Computed values

| Formula | Space group | System | Functional | Remark | Result |
|---|---|---|---|---|---|
| ZnSc8Ti9N18 | R3m | - | r2SCAN, for the best-conducting or the mean polarisation | - | energy of the lowest-lying plasmon mode for the most conducting or the mean polarization 1.82 eV |
| orthorhombic Sc7SiS5 | Cmcm, no. 63 | - | r2SCAN, for the best-conducting or the mean polarisation | above a zero of ε1 at 2.53 eV that is too damped to count | energy of the lowest-lying plasmon mode for the most conducting or the mean polarization 18.75 eV |
| cubic LiTiO2 | Fd-3m, no. 227 | - | r2SCAN, for the best-conducting or the mean polarisation | above a zero of ε1 at 0.39 eV that is too damped to count | energy of the lowest-lying plasmon mode for the most conducting or the mean polarization 2.13 eV |
| trigonal Sr6V5MoO18 | P-3m1, no. 164 | wavelength: 633, thickness: 10 | r2SCAN, for the best-conducting or the mean polarisation | above a zero of ε1 at 0.26 eV that is too damped to count | energy of the lowest-lying plasmon mode for the most conducting or the mean polarization 1.86 eV |
| tetragonal Ag3In8Ga | P422, no. 89 | wavelength: 633, thickness: 10 | PBEsol, for the best-conducting or the mean polarisation | - | energy of the lowest-lying plasmon mode for the most conducting or the mean polarization 10.69 eV |
| orthorhombic Nb2ON2F | Fmmm, no. 69 | - | r2SCAN, for the best-conducting or the mean polarisation | - | energy of the lowest-lying plasmon mode for the most conducting or the mean polarization 1.65 eV |
| monoclinic K12WO6 | P21/c, no. 14 | - | r2SCAN, for the best-conducting or the mean polarisation | - | energy of the lowest-lying plasmon mode for the most conducting or the mean polarization 2.31 eV |
| MgCu2 Laves phase | - | wavelength: 800, thickness: 10 | PBEsol, for the best-conducting or the mean polarisation | - | energy of the lowest-lying plasmon mode for the most conducting or the mean polarization 11.22 eV |
| monoclinic TiNb2S9 | P21/m, no. 11 | - | r2SCAN, for the best-conducting or the mean polarisation | above a zero of ε1 at 2.45 eV that is too damped to count | energy of the lowest-lying plasmon mode for the most conducting or the mean polarization 21.22 eV |
| hexagonal LiWN2 | P63/mmc, no. 194 | - | r2SCAN, for the best-conducting or the mean polarisation | - | energy of the lowest-lying plasmon mode for the most conducting or the mean polarization 1.35 eV |
| hexagonal BaAg5 | P6/mmm, no. 191 | - | r2SCAN, for the best-conducting or the mean polarisation | - | energy of the lowest-lying plasmon mode for the most conducting or the mean polarization 3.37 eV |
| cubic CaLa3Te4 | Pm-3m, no. 221 | - | r2SCAN, for the best-conducting or the mean polarisation | above a zero of ε1 at 1.66 eV that is too damped to count | energy of the lowest-lying plasmon mode for the most conducting or the mean polarization 9.99 eV |
| NaCl-type TbTe | - | - | r2SCAN+rVV10, for the best-conducting or the mean polarisation | above a zero of ε1 at 2.33 eV that is too damped to count | energy of the lowest-lying plasmon mode for the most conducting or the mean polarization 13.96 eV |
| tetragonal LaAl3Si4 | P-4m2, no. 115 | - | r2SCAN, for the best-conducting or the mean polarisation | - | energy of the lowest-lying plasmon mode for the most conducting or the mean polarization 15.21 eV |
| tetragonal Mg5Hg2Ga | I4/mcm, no. 140 | - | r2SCAN, for the best-conducting or the mean polarisation | - | energy of the lowest-lying plasmon mode for the most conducting or the mean polarization 11.35 eV |
| Mg3Pt3Ge4 | Im-3m | - | r2SCAN, for the best-conducting or the mean polarisation | above a zero of ε1 at 0.54 eV that is too damped to count | energy of the lowest-lying plasmon mode for the most conducting or the mean polarization 16.75 eV |
| tetragonal Nb5Se4 | I4/m, no. 87 | - | r2SCAN, for the best-conducting or the mean polarisation | above a zero of ε1 at 1.88 eV that is too damped to count | energy of the lowest-lying plasmon mode for the most conducting or the mean polarization 21.89 eV |
| cubic Rh3Ga3Ge4 | Im-3m, no. 229 | - | r2SCAN, for the best-conducting or the mean polarisation | above a zero of ε1 at 1.21 eV that is too damped to count | energy of the lowest-lying plasmon mode for the most conducting or the mean polarization 17.48 eV |
| trigonal Cu15Zn8GeS24 | P3m1, no. 156 | wavelength: 555, thickness: 200 | r2SCAN, for the best-conducting or the mean polarisation | - | energy of the lowest-lying plasmon mode for the most conducting or the mean polarization 1.94 eV |
| CaAuSn | F-43m | - | r2SCAN, for the best-conducting or the mean polarisation | above a zero of ε1 at 1.62 eV that is too damped to count | energy of the lowest-lying plasmon mode for the most conducting or the mean polarization 3.64 eV |
| orthorhombic BaPd | Cmcm, no. 63 | - | r2SCAN, for the best-conducting or the mean polarisation | above a zero of ε1 at 0.29 eV that is too damped to count | energy of the lowest-lying plasmon mode for the most conducting or the mean polarization 5.86 eV |
| LaSnS | P4/nmm | - | r2SCAN+rVV10, for the best-conducting or the mean polarisation | above a zero of ε1 at 2.14 eV that is too damped to count | energy of the lowest-lying plasmon mode for the most conducting or the mean polarization 13.71 eV |
| rhombohedral Ba4Bi3CdO12 | R-3c, no. 167 | wavelength: 555, thickness: 200 | r2SCAN, for the best-conducting or the mean polarisation | - | energy of the lowest-lying plasmon mode for the most conducting or the mean polarization 1.06 eV; photon energy at which the imaginary part of the interband dielectric function reaches 1 (highest-conductivity polarization or polarization average) 0.84 eV |
| tetragonal TiNb3O8 | P-4m2, no. 115 | - | r2SCAN, for the best-conducting or the mean polarisation | - | energy of the lowest-lying plasmon mode for the most conducting or the mean polarization 2.22 eV |